Computed values

Q: What does DD-PBE0 on HSE06 geometries give for Au on Ge's site in diamond-cubic Ge (Fd-3m) (at the measured lattice, charge 0, spin 1/2, about Cs symmetry, nucleus: Ge with 3 Ge at 2.43 to 2.48 Å and 1 Au at 2.48 Å, with the most spin, mean of 2 alike) (remark: sensitive to the k-mesh; rough, as it's sensitive to the k-mesh; the isotropic part lacks core polarization)?
A: The isotropic component of the germanium-73 hyperfine tensor is -31.7 MHz and the anisotropic ⁷³Ge hyperfine coupling constant b (A∥ = a + 2b) is -6.66 MHz.